Calculated properties

compound; space group; theory; net magnetization [μB/atom]
La6RuBr10; P-1; r2SCAN+rVV10; 0.00
Y₄ZrSi₃; P-31m; DFT (r2SCAN); 0.02
Fe₃NbV₂(PO₄)₆; R3; r2SCAN+U; 0.14
NiAg₃Au₁₂; P4/mmm; DFT (r2SCAN); 0.00